Calculated properties

BaCaMg₂P₂F₂ (No. 129) by DFT (r2SCAN) → average volume per atom 20.0 Å^3/atom